Calculated properties

The Si_In defect in Ag5InSn2 (space group #139) (1 of 4 replaced) was studied in DFT-PBEsol, where its density of states within about 0.4 eV of the Fermi level equals 0.316 states/eV per atom.
Within r²SCAN+rVV10, the Sn_Sb defect (5-fold site) in La2PtNi4Sb3 (space group #21) (1 of 9 replaced) is found to have a density of states within about 0.4 eV of the Fermi level of 0.686 states/eV per atom.